Computed values

## CaS2 [Pna21]
vdW-DF-C09 results
elastic Debye temperature: 345.9 K

## Zr3Bi2As [Cmcm]
DFT (PBEsol) results
elastic Debye temperature: 309.4 K